Calculated properties

| formula | symmetry | system | method | remark | result |
|---|---|---|---|---|---|
| TaB2 | No. 191 | Ru_Ta defect | r²SCAN | not checked against measurements; the ideal crystal is unstable in this method | dissolution energy of Ru with elemental bulk Ru and Ta as reference states 1.81 eV |
| Al3Ni2 | No. 164 | P bound to the Al vacancy, lowest-energy Al site, P coordinated by 5 Ni and 6 Al, vacancy formation energy included, P from PH3 releasing H2, Al referenced to the pure element | r²SCAN | not checked against measurements | heat of solution without zero-point correction 0.49 eV; solution energy E_sol including zero-point energy 0.29 eV |